Simulation summary

Task: estimate the PBEsol on HSE06 geometries result for the Cl–Mg complex (Cl_O–Mg_Zr) in m-zirconium(IV) oxide (charge 0, spin 1/2, on the O site with 3 Zr at a mean 2.09 Å, about C1 symmetry, nucleus: Zr with 7 O at 2.05 to 2.33 Å, 2.15 Å from the atom with the most spin) (remark: this charge is never the stable one; the isotropic part is numerically unsure by about 3 MHz; the isotropic part lacks core polarization).
Answer: isotropic ⁹¹Zr HFCC 8.78 MHz